Simulation summary

PET-OMat-S (machine-learned potential) run on Mn3SnN in R-3m, #166, at p = 16 GPa (remark: doubtful) finished: atomic volume = 10.8 A^3/atom